DD-PBE0 on HSE06 geometries gives Re_Ga in GaN (+3 charge state, S = 1/2, symmetry close to Cs) an integrated spin density summed over all Ga sites of 0.10 electrons, an integrated spin density summed over all N sites of 0.26 electrons and an integrated spin density summed over all Re sites of 0.64 electrons.
DD-PBE0 on HSE06 geometries gives Ti_Ga-O_i in β-Ga2O3 (0 charge state, spin-1/2, at the Ga site with 6 O neighbors at an average distance of 2.00 Å, near-C1 symmetry) (remark: this charge is never the stable one) an integrated spin density summed over all Ga sites of -0.02 electrons, an integrated spin density summed over all O sites of 1.05 electrons and an integrated spin density summed over all Ti sites of -0.03 electrons.